Simulation summary

[DFT-PBE] Cu3Sn (P63/mmc), (0001) surface, 8.6 Å film: ⟨dNN⟩ = 2.642 Å, film thickness measured between the outermost atomic centers = 6.830 Å, shortest interatomic distance = 2.586 Å
[r2SCAN+D3(BJ)] Mo2S3Se (Cm), sheet, 1 layer: ⟨dNN⟩ = 2.420 Å, height difference Δz between the highest and lowest atoms = 3.264 Å, unit-cell edge length a = 3.204 Å, unit cell dimension b = 5.544 Å